r2SCAN run on nickel substituted for silicon at the (114)[1-10] symmetrical tilt grain boundary in C11b-structured WSi2, Si substitutional site, 2.6 Å off the boundary plane, 1 solute/0.82 nm² (remark: not checked against measurements) finished: solute binding energy relative to a substitutional site in bulk WSi2, negative if bound = -0.76 eV
RPBE run on P-for-W substitution at the CSL interface of tetragonal WSi2(110) and TiN(111) (N-terminated), area per solute 0.71 nm², supercell with 4:9 surface cells, rotation angle 0.2°, in-plane strains in TiN of 1.2% and 0.4% (remark: not checked against measurements; an idealized interface, with no sites tried inside the TiN; the solute relaxes over 1 Å off that site) finished: solute segregation energy to the energetically preferred site from a substitutional site in bulk WSi2 (negative if bound) = -4.00 eV
PBEsol run on Cu substituting for Si at the coincidence interface of tetragonal WSi2(110) with Si-terminated 3C-SiC(111), one solute atom per 0.71 nm², matched at 4:9 surface cells, rotated by 0.2°, SiC strained by -1.7% and -2.5% (remark: not checked against measurements; an idealized interface, with no sites tried inside the SiC) finished: solute segregation energy to the energetically preferred site from a substitutional site in bulk WSi2 (negative if bound) = 0.17 eV